formula & case & theory & remark & post-reaction IR intensity summed over their stretching modes, with the field perpendicular to the surface [km/mol] \\
\hline
SiO$_{2}$(101) (α-cristobalite, 4.9 single silanols/nm²) & cell's unreacted O-H bonds (4, held in place) around the step O-HfCl3* + NH3 → O-HfCl2(NH2)* + HCl (earlier: HfCl4 binds at O-H and loses Cl as HCl), 1.6 nm² cell & PBEsol Born charges & not checked against measurements; the product may have lower forms; rough, from few k-points & 103 \\
hydrogen-terminated Si(110) surface & cell's unreacted Si-H bonds (9, held in place) around the step H* + H* → H2(g) (at two bonded surface atoms (Ge-H and Ge-H)), 1.3 nm² cell & PBEsol Born charges & not checked against measurements; the product may have lower forms; rough, from few k-points & 66 \\